Simulation summary

Crystal & Symmetry & Functional & Result \\
\hline
ordered Mg$_{0.25}$Cd$_{0.75}$Te & No. 38 & r²SCAN + spin-orbit coupling & VB spin splitting 0.00 meV; linear-in-k valence-band spin-splitting parameter 0.09 eV Å; spin splitting of the conduction band 0.00 meV; SOC-induced spin-splitting parameter α (conduction band) 0.06 eV Å \\
MgAs$_{2}$O$_{6}$ & No. 193 & r²SCAN + spin-orbit coupling & VB spin splitting 0.00 meV; linear-in-k valence-band spin-splitting parameter 0.00 eV Å; spin splitting of the conduction band 0.00 meV; SOC-induced spin-splitting parameter α (conduction band) 0.00 eV Å \\
ScMgCuTe$_{3}$ & No. 11 & r²SCAN + spin-orbit coupling & VB spin splitting 0.00 meV; linear-in-k valence-band spin-splitting parameter 0.00 eV Å; spin splitting of the conduction band 0.00 meV; SOC-induced spin-splitting parameter α (conduction band) 0.00 eV Å \\
CaAgK$_{2}$Cl$_{5}$ & No. 36 & r²SCAN + spin-orbit coupling & VB spin splitting 78 meV; linear-in-k valence-band spin-splitting parameter 0.49 eV Å; spin splitting of the conduction band 0.00 meV \\